{"formula": "a free-standing (001) film of 6 cation layers cut from antipolar orthorhombic (Pbca) HfO2", "case": "indexed on a 10.0 × 5.2 × 5.0 Å cell, bare, doped with 2 N for O and 1 O vacancy per 52 Å² cell, dopants in the outermost cation layer", "xc": "LDA on r²SCAN+rVV10 geometries", "remark": "the same calculation in r2SCAN+rVV10 missed its lab check; includes a rearrangement of a face with the dopants in the middle", "segregation energy relative to dopants at the film center (negative when segregation is favored) [eV per N]": -1.115}